DFT results

| compound | space group | system | method | remark | A_dip(¹⁸¹Ta) (A∥ = A_iso + 2A_dip) [MHz] |
|---|---|---|---|---|---|
| monoclinic HfO2 | P2_1/c | pair made of a Sr dopant on a Hf site and a Ta dopant on a Hf site (Sr_Hf–Ta_Hf), charge -2, spin 1/2, about C1 symmetry, nucleus: Ta with 7 O at 1.94 to 2.29 Å, part of the defect and with the most spin | PBEsol on HSE06 geometries | transition-metal guests' couplings missed their lab check; the orbital term is left out, and may be large; the isotropic part lacks core polarization | -60.7 |